Simulation summary

| Crystal | Space group | System | Functional | E − E(Imm2 order, 33% unlike pairs) [meV atom⁻¹] |
|---|---|---|---|---|
| TaNbP<sub>2</sub> | Imm2, No. 44 | Imm2 chemical order, 17% hetero-pairs | PBE | 0.531 |